Computed values

With DFT (r2SCAN), we obtain for BaAgAs [P6<sub>3</sub>/mmc] a Voigt–Reuss–Hill shear modulus of 32.69 GPa, an aggregate Young's modulus Y (VRH) of 80.65 GPa, an elastic stiffness coefficient c<sub>11</sub> of 111.8 GPa, an elastic stiffness coefficient c<sub>12</sub> of 34.62 GPa and an elastic stiffness coefficient c<sub>13</sub> of 25.91 GPa. With DFT (PBEsol), we obtain for hafnium(III) nitride [P6<sub>3</sub>/mmc] ((0001) biaxial strain, ε = +1%) a density of states at the Fermi energy of 0.266 states/eV per atom, a strain energy per atom of 4.222 meV atom⁻¹ and an average of the two in-plane principal stresses (tension taken as positive) of 6.318 GPa. Calculations on TaNb<sub>3</sub>Mo<sub>2</sub> [P-3m1] (+1.5% [0001]/[1-100] shear strain) with DFT (PBEsol) yield an average distance from each atom to its closest neighbor of 2.753 angstrom, a shortest Nb–X distance (X in the first shell) of 2.747 angstrom and a longest Nb bond length in the first coordination shell of 2.817 angstrom. With DFT (LDA), we obtain for TiV<sub>4</sub>Si<sub>3</sub> [I4/mcm] ((001) biaxial strain, ε = +1.2%) an atomic volume of 13 Å³ per atom. Calculations on SnSSe [P3m1] with DFT (LDA) (remark: doubtful: it includes the strain energy of another functional's geometry) yield a formation energy from the elements of -0.4 eV atom⁻¹. Calculations on Y<sub>2</sub>Ge<sub>2</sub>Te<sub>5</sub> [P3m1] (P3m1 ordered phase, 36% dissimilar pairs) with PET-MAD-S 1.6 (machine-learned potential) (remark: doubtful: it includes the strain energy of another functional's geometry) yield a total energy with respect to the P-3m1 configuration with 29% unlike-atom pairs of 14.23 meV atom⁻¹. Calculations on otavite (cadmium(II) carbonate) [R-3c] with DFT (PBE) yield a crystallographic density D<sub>x</sub> of 4.746 g/cm3, an average distance from each atom to its closest neighbor of 1.507 angstrom, a cell parameter a of 5.013 angstrom, a c-axis length of 16.63 angstrom and a ⟨d⟩ from the Cd site to its 6 NNs of 2.339 angstrom. Experimentally, it has a density of 5.0265 g/cm³ (calcite type (otavite), 299 K, X-ray diffraction) and a = 4.92, c = 16.298 Å (calcite type (otavite), 299 K, X-ray diffraction). Calculations on Cu<sub>2</sub>PbSnTe<sub>4</sub> [I-4] with DFT (PBEsol) yield a cell parameter a of 6.375 angstrom, a c-axis length of 12.54 angstrom, a crystallographic density D<sub>x</sub> of 6.278 g/cm3, an average distance from each atom to its closest neighbor of 2.652 angstrom, a shortest Sn–X distance (X in the first shell) of 2.871 angstrom and a longest Sn bond length in the first coordination shell of 2.871 angstrom. With EAM (force field), we obtain for Co<sub>3</sub>NiCu<sub>4</sub> [C2] a Voigt–Reuss–Hill shear modulus of 64.78 GPa, an aggregate Young's modulus Y (VRH) of 168.6 GPa, a polycrystalline Poisson's ratio ν (Hill average) of 0.301, a polycrystalline longitudinal elastic wave velocity v<sub>l</sub> of 5.058 km/s, a v<sub>t</sub> (polycrystal) of 2.697 km/s and a Debye temperature from elastic wave velocities of 398.4 K. With DFT (LDA), we obtain for Zn<sub>2</sub>GeSiN<sub>4</sub> [P2<sub>1</sub>] ((001) biaxial strain, ε = +1%) an atomic volume of 11 Å³ per atom. With DFT (PBEsol), we obtain for WMoSiN [Pmm2] (+1% [010] uniaxial strain) a density of states within about 0.2 eV of the Fermi energy of 0.408 states/eV per atom, a mean Fermi velocity ⟨v<sub>F</sub>⟩ of 3.794 10⁵ m/s, a strain energy per atom of 0.734 meV atom⁻¹ and a uniaxial stress (+ tensile, − compressive) of 2.615 GPa. With r²SCAN+D3(BJ), we obtain for Mo<sub>4</sub>Se<sub>3</sub>Te<sub>5</sub> [Pm] a density of states within about 0.4 eV of the Fermi energy of 0.274 states/eV per atom. Calculations on Ga<sub>6</sub>N<sub>3</sub>P<sub>2</sub>As [P3m1] with DFT (LDA) yield an atomic volume of 16 Å³ per atom. With DFT (PBE), we obtain for InAlSb<sub>2</sub> [P3m1] (remark: doubtful: the gap is so narrow that the bands may be inverted) a hole eff. mass (directional harmonic avg.) of 0.056 m₀. Calculations on hexagonal BaTiO3 [P63/mmc] (+2% uniaxial strain along [0001]) with DFT (PBE) yield a hole eff. mass (directional harmonic avg.) of 5.058 m₀, a strain energy per atom of 4.200 meV atom⁻¹ and a uniaxial stress (+ tensile, − compressive) of 4.955 GPa. Calculations on a 2D sheet of WMoS<sub>4</sub> (uniaxial ΔL/L<sub>0</sub> = +0.75% along the in-plane direction orthogonal to a shortest lattice vector) with hybrid DFT (HSE06) yield a calculated lowest direct band-gap energy E<sub>dir</sub> of 2.174 eV.